Computed values

| Compound | Symmetry | Case | Theory | Remark | Result |
|---|---|---|---|---|---|
| clean (0001) surface of ruthenium | - | reaction Hf(NO3)4 → Hf(NO3)4* (between the inhibitors) at a full inhibitor layer of acetylacetone (enol) (bound by Hacac → C5H7O2* + ½ H2; 2.5 per nm²), 1.57 nm² supercell | r2SCAN+rVV10 | not checked against measurements; the inhibitors move aside, over an unknown barrier; the top may be a constrained point on the way into the layer | ΔE_TS (vs. separated reactants) -0.37 eV |
| gaseous Mn(mmp)2 | - | mmp: 1-methoxy-2-methyl-2-propoxo | ωB97M-V//PBE0-D3(BJ) | - | electronic ground-state spin multiplicity 6 |
| amorphous In-Ga oxide (In:Ga = 1:1) | - | In atom (neighbours O at 2.07, 2.08, 2.13, 2.17 and 2.31 Å; nearest metal Ga at 3.01 Å; 2.65 Å from the defect) at interstitial H (charge 0; as a hydroxyl; nearest metals Ga at 2.4 Å, Ga at 2.6 Å, In at 2.7 Å, In at 2.8 Å and Ga at 2.8 Å) | HSE06 on r2SCAN geometries | not checked against measurements; a learned potential made the glass; this method's Ga and In couplings were 30 to 70% too small in two measured radicals; the isotropic part lacks core polarization; this form is never the stable one in HSE06 | isotropic hyperfine interaction with the indium-115 nucleus 417 MHz; ¹¹⁵In A-tensor principal value (smallest by absolute value) 389 MHz; second-strongest principal hyperfine coupling to the indium-115 nucleus 393 MHz; principal hyperfine parameter A_ii of ¹¹⁵In (largest in magnitude) 471 MHz |
| amorphous Al2O3 on amorphous SiO2 | - | Al atom (bonded to 4 O at 1.68 to 1.89 Å; 1.9 Å from the defect's centre; 0.9 Å into the amorphous Al2O3 from the interface) at an O vacancy (charge +2; 1.2 Å into the amorphous Al2O3 from the interface) in a stack | r2SCAN ΔSCF on HSE06 geometries | atoms' shifts narrowly missed their lab check; one small model of the interface; includes a wider rearrangement of the stack; the frozen core made Al's shifts 12% off in test molecules | Al 2p binding energy shift with respect to the same atom without the defect 1.98 eV |
| 4H-SiC | P63mc | O on C's site next to interstitial H, 4H polytype, charge 0, spin 1/2, on the quasi-cubic site of C, about C1 symmetry, nucleus: Si with 1 H at 1.55 Å and 3 C at 1.86 to 1.90 Å, 3.29 Å from the atom with the most spin | PBEsol on HSE06 geometries | this charge is never the stable one | atomic spin population (Voronoi partitioning) 0.096 electrons |
| the third transition state in the aqueous cleavage of the Si-N bond of Si(NH2)2(OH)-NHSiH3 (a cluster model of silicon nitride) by HF with H3PO4 | - | 3 further explicit waters, etchant at 1 mol/L, its parts already together, associative path; at this point: 2 H transfers | B3LYP-D4/C-PCM | - | Si-N bond distance (bond to the leaving group) 1.822 Å; absolute value of the imaginary frequency 541 1/cm |
| aqueous Si–N bond cleavage in Si(NH2)2(OH)-NH2 (Si3N4 cluster model) by H2O with the assistance of H3PO4 | - | 3 extra explicit H2O, [etchant] = 1 M, associative alternative to the lowest pathway found | LC-ωPBE-D3(BJ)/SMD//B3LYP-D4 | this method missed its lab check; ωB97M-V's Si-N barriers are far below those from measured etch rates | maximum Gibbs energy rise from the reactants or any minimum to a later transition state at 25 °C 39.6 kJ mol⁻¹ |
| reactant complex of the gas-phase abstraction Ir(MeCp)(cod) + H → Ir(cyclo[C(CH2)CHCHCHCH])(cod) + H2 | - | doublet; cod: 1,5-cyclooctadiene | ωB97M-V//ωB97X-D3(BJ) | not checked against measurements | ΔH_298 with respect to the isolated reactants 0.9 kJ mol⁻¹ |
| gas-phase ion-pair formation e⁻ + InMe2I → InMeI⁺ + CH3⁻ + e⁻ | - | - | B2GP-PLYP-D3(BJ)//ωB97X-D3(BJ) | not checked against measurements | thermodynamic threshold energy at 0 K 9.20 eV |
| c-BN | - | interstitial iron atom, +2 charge state, 1 × 10²⁰ defects per cm³, excluding phonon scattering by free carriers | r2SCAN + T-matrix and Boltzmann transport | this method missed its lab check on dopants that give free carriers; the defect's scattering is probably a little low; rough, as a distortion around the defect is nearly unstable | κ_ph at 300 K for a 20 nm phonon-boundary scattering length 47.4 W m⁻¹ K⁻¹; κ_ph at 300 K for a 100 nm phonon-boundary scattering length 92.3 W m⁻¹ K⁻¹; κ_ph at 300 K for a 1000 nm phonon-boundary scattering length 128 W m⁻¹ K⁻¹ |
| amorphous In-Zn oxide (In:Zn = 1:1) | - | In atom (bonded to 5 O at 2.04 to 2.23 Å), defect-free, quenched sample 1 | HSE06 on r2SCAN geometries | such values missed their lab check, which had only other elements; a learned potential made the glass | ¹¹⁵In nuclear quadrupole coupling constant (C_Q) -227 MHz |
| C2H6(ads) → 2 CH3(ads) on TiN(100) with N/Ti termination | - | - | RPBE//rev-vdW-DF2 | - | apparent activation energy relative to the gas-phase reactant 3.37 eV |